{"compound": "Ag₄C₂SO₅", "space_group": "Pm, monoclinic", "method": "DFT-LDA", "remark": "doubtful: it includes the strain energy of another functional's geometry", "mixing energy relative to Ag₂CO₃ and Ag₂CS₃ in the P21/m structure [meV per atom]": 9.569}